First-principles data

Q: What does r2SCAN give for orthorhombic TlCuZrSe₃ in Cmcm?
A: The magnetization M is 0.00 μB per atom.

Task: estimate the r2SCAN result for skutterudite-type NiP₃.
Answer: magnetization M 0.00 μB per atom

Q: What does r2SCAN+D4 give for trigonal Ge₂Te₃ in P-31m?
A: The magnetization M is 0.00 μB per atom.

Task: estimate the r2SCAN result for tetragonal LaAgOS in P4/nmm.
Answer: magnetization M 0.00 μB per atom

Q: What does r2SCAN give for trigonal Y₂Rh₃In in P-3m1?
A: The magnetization M is 0.00 μB per atom.

Task: estimate the r2SCAN result for hexagonal Ti₂AgC in P6₃/mmc (remark: the magnetic order is undecided).
Answer: magnetization M 0.14 μB per atom

Q: What does HSE06+D3 give for orthorhombic Bi₄O₄Se₃ in Amm2?
A: The magnetization M is 0.00 μB per atom.

Q: What does r2SCAN+rVV10 give for SrTeO4 in P21/c?
A: The magnetization M is 0.00 μB per atom.

Q: What does r2SCAN give for orthorhombic Ti₂NbCo₃ in Imma?
A: The magnetization M is 0.63 μB per atom.

Task: estimate the HSE06 result for monoclinic RbCu₃Se₂ in C2/m.
Answer: magnetization M 0.00 μB per atom

Q: What does r2SCAN+U give for orthorhombic MnInSiO₅ in Pnnm?
A: The magnetization M is 0.00 μB per atom.

Task: estimate the r2SCAN result for B2 CoGa.
Answer: magnetization M 0.00 μB per atom